Si(OH)₃–CH₃ + HF (aqueous Si–C cleavage, low-k organosilicate cluster model), microsolvated by 3 extra waters, 1 mol/L etchant, associative route by PBE0-D3(BJ)/SMD//B3LYP-D4 (remark: this method missed its lab check) -> Δ‡G at 25 °C (greatest increase from the reactants or any preceding local minimum) 159.4 kJ/mol, log₁₀(k_TST/s⁻¹) per bond (25 °C, [etchant] = 1 M) -15.1
(101̄0) surface of β-Si₃N₄ with NH₂ and NH coverages of 4.5 and 4.5 nm⁻², O atom (bonded to N and Si of the surface; accepting 2 H bonds from N) of reacted atomic O (turned into H2NO (with NH2 from the slab, on Si)), adsorbed at a surface density of 0.76 × 10¹⁴ per cm² by r²SCAN ΔSCF on r²SCAN+rVV10 geometries (remark: its lab check passed, but had no case like this; other products may be lower) -> O 1s BE (vs. E_vac of the adsorbate-free surface, one-point calibration to experiment) 536.87 eV
gas-phase dissociative electron attachment e⁻ + MoMeF4 → MoF4 + CH3⁻ by B2GP-PLYP-D3(BJ)//ωB97X-D3(BJ) (remark: not checked against measurements) -> minimum energy thermochemically required for the reaction at 0 K 1.90 eV
wurtzite GaN with Be on 12.5% of the cation sites and compensating vacancies on 4.17% of the N sites, unstressed, disorder represented by a single Ga₄₂Be₆N₄₆ quasirandom cell by r²SCAN+rVV10 -> effective coordination number around Ga 3.9, average length of bonds to Ga 1.937 Å, effective coordination number around Be 3.2, average length of bonds to Be 1.707 Å, effective coordination number around N 3.8, average length of bonds to N 1.898 Å
GaAs, carbon in an interstitial position, charge 0, spin 1, about Cs symmetry, nucleus: Ga with 4 As at 2.41 to 2.44 Å, 3.52 Å from the atom with the most spin, mean of 2 alike by DFT-HSE06 -> atomic spin population (Voronoi partitioning) 0.043 electrons, l = 0 projected spin population in the atom's PAW sphere 0.008 electrons, net p-electron spin within the atom's projector augmented-wave sphere 0.019 electrons, Nd↑ − Nd↓ in the atom's PAW sphere 0.012 electrons
neutral He atom interacting with a neutral Ca atom in vacuum, lowest state found, referenced to the free atoms by scalar-relativistic Hartree-Fock (remark: not checked against measurements) -> V(r = 0.6 Å) 82.74 eV, V(r = 0.7 Å) 54.56 eV, V(r = 0.8 Å) 38.11 eV, V(r = 0.9 Å) 27.28 eV, V(r = 1 Å) 19.51 eV, V(r = 1.1 Å) 13.81 eV
m-HfO₂, ruthenium atom occupying a hafnium lattice site, ground-state configuration in each charge state by DFT-r2SCAN (remark: not checked against measurements) -> relaxation volume ΔV_rel of the 0 charge state -1.7 Å3
amorphous In-Zn oxide (In:Zn = 1:3), O atom (neighbours Zn at 1.99 Å (which has 4 O), Zn at 2.04 Å (5 O), Zn at 2.05 Å (5 O), In at 2.14 Å (5 O); 3.56 Å from the defect) at an O vacancy (charge 0; the missing O was bonded to 2 In and 2 Zn; nearest metals In at 1.7 Å, Zn at 2.3 Å, In at 2.5 Å, Zn at 2.6 Å and Zn at 3.1 Å), 1 eV broadening, energy scale calibrated to ZnO's measured peak by r²SCAN with half a core hole (remark: not checked against measurements; a learned potential made the glass; it may ionize in a larger cell; includes a lasting rearrangement of the glass) -> absorption cross-section at the only O K-edge peak 1.18 Mb
SiCl3N(C(CH3)(NCH3))(CH3) adsorbed on Si-terminated MnP-type RhSi(011) (axes b < a < c) by optB88-vdW//rev-vdW-DF2 (remark: the same calculation in rev-vdW-DF2 missed its lab check on binding energies; a lower, chelated state may have been missed) -> Gibbs adsorption energy within the harmonic approximation at 200 °C and 10 Pa 0.11 eV, Gibbs adsorption energy within the harmonic approximation at 300 °C and 10 Pa 0.42 eV, Gibbs adsorption energy within the harmonic approximation at 400 °C and 10 Pa 0.73 eV
HNEt2 adsorbed on α-cristobalite SiO2(101) with 4.9 single silanols per nm², coverage 0.61 per nm², reacted: C4H12N (with H from the surface, unbound) by ωB97M-V//r²SCAN+rVV10 (remark: the same calculation in r2SCAN+rVV10 missed its lab check; other products may be lower) -> energy change on reactive adsorption of the gas-phase molecule (negative if exothermic) -0.99 eV
gas-phase reaction CH3C(O)OH + cyclo[NHSiH2NHSiH2] → CH3C(O)OSiH2NHSiH2NH2, second reactant: a molecular model of a silazane ring of two Si; surface modeled: silicon nitride by PW6B95-D3(BJ)//ωB97X-D3(BJ) (remark: not checked against measurements; a structure keeps a stray imaginary mode) -> heat of reaction ΔH at 298 K -132.4 kJ/mol
Al(Me-amd)(CH3) adsorbed on Ru(0001), Me-amd: N,N'-dimethylacetamidinate by r²SCAN+rVV10//rev-vdW-DF2 (remark: the same calculation in rev-vdW-DF2 missed its lab check) -> formation energy relative to Al(s), CH₄(g), NH₃(g) and H₂(g) 1.71 eV
H atom transfer from adsorbed CH₃CHCH₂ to the Si-terminated CoSi₂(111) surface, leaving CH₂CHCH₂* by r²SCAN+rVV10//rev-vdW-DF2 (remark: the same calculation in rev-vdW-DF2 missed its lab check) -> ETS − EIS, with the adsorbed reactant as initial state 0.81 eV, energy of the activated complex relative to the reactant in the gas phase -0.14 eV
amorphous In-Zn-O with In:Zn = 2:1, O atom (bonded to 3 In and 1 Zn; 3.23 Å from the defect) at interstitial H (charge -1; as H on metal; nearest metals In at 1.9 Å, In at 2.1 Å, In at 3.6 Å, In at 3.7 Å and In at 3.8 Å) by DFT-r2SCAN (remark: such values missed their lab check; a learned potential made the glass; usually not the lowest form at this charge) -> ¹⁷O quadrupole coupling constant (C_Q) 1.20 MHz, quadrupolar asymmetry parameter ηQ 0.40
removal of one bromine atom from an isolated GeBr₄ molecule to leave GeBr₃ by B2GP-PLYP-D3(BJ)//ωB97X-D3(BJ) (remark: not checked against measurements) -> bond dissociation energy at 0 K 3.07 eV
amorphous Si₂N₂O with NH₂, OH and NH surface densities of 1.7, 3.4 and 3.4 nm⁻², respectively, etch step (*NH)2(*O)SiF + HF(g) + H2O(g) → (*NH)(*O)SiF2 + *NH2 + H2O(g) (HF breaking the Si-N back bond, with H2O as the proton's relay), 1.18 nm² cell, at the silicon atom that initially has bonds of 1.59 Å to fluorine, 1.64 Å to oxygen and 1.69 and 1.71 Å to nitrogen and loses the 1.71 Å bond by r²SCAN+rVV10 (remark: not checked against measurements; one patch of a glass that a learned potential made; one site of one small amorphous model; the surface is metastable, as it has a lower form) -> pre-reaction coadsorption energy of the two molecules (negative values indicate binding) -1.25 eV